Simulation summary

PbWS2 [P63/mmc] was studied in r²SCAN, where its net magnetization equals 0.00 Bohr magnetons per atom.
Cr2SbO6 [P42/mnm] was studied in r2SCAN+U, where its net magnetization equals 0.56 Bohr magnetons per atom.